Simulation summary

Calculations on gadolinium monosulfide [Fm-3m] with WC (remark: not the ground state) yield a net magnetic moment of 3.40 μB per atom. Calculations on MgHg2S2Se [P3m1] with PET-OMAD-S (machine-learned potential) yield a formation energy of -0.54 eV per atom.